At the HSE level, Ge2N2S (space group Cmc21) shows an average volume per atom of 16 Å3/atom.
According to r²SCAN, Mg2BeF6 (space group P-31m) has a magnetic moment of 0.0 μB per atom.